| compound | symmetry | system | method | DOS within ~0.4 eV of EF [states/eV per atom] | net spin magnetisation per cell [μ_B] | maximum local spin moment [μ_B] |
|---|---|---|---|---|---|---|
| AmBi | R-3m | Ge substituting for Bi, 1 in 14 | PBEsol | 2.222 | 0.000 | 6.311 |